Computed values

ScRhCuAl in F-43m by r²SCAN -> mean net atomic charge of Sc from Bader analysis 1.56 e, mean net atomic charge of Rh from Bader analysis -2.08 e, mean net atomic charge of Cu from Bader analysis -0.80 e, mean net atomic charge of Al from Bader analysis 1.31 e
CaPt2Al2 in P4/nmm by r²SCAN -> modulus of rigidity 31.2 GPa, E-modulus 86.1 GPa, transverse contraction ratio 0.38, density ρ 8.71 g/cc, modulus of hydrostatic compression 117 GPa, universal elastic anisotropy (AU) 1.0